First-principles data

Task: estimate the r2SCAN+SOC result for the (10-10) surface of Sc3Ga (P63/mmc) (10.7 Å film).
Answer: density of states within about 0.2 eV of the Fermi level 1.434 states/eV per atom

Task: estimate the r2SCAN+rVV10 result for NiY2Ge (P21/m).
Answer: density of states within about 0.2 eV of the Fermi level 0.343 states/eV per atom

Task: estimate the r2SCAN meta-GGA result for the (100) surface of Zn3Ni2Hf2 (C2/m) (film thickness 4.1 Å).
Answer: density of states within about 0.2 eV of the Fermi level 0.764 states/eV per atom

Task: estimate the HSE06 hybrid DFT result for the (110) surface of Heusler InCu2Y (Fm-3m) (film thickness 9.2 Å) (remark: doubtful: the cells may differ in a second way, such as a distortion that only some of them made, so their differences needn't come from the stated change).
Answer: density of states within about 0.2 eV of the Fermi level 0.398 states/eV per atom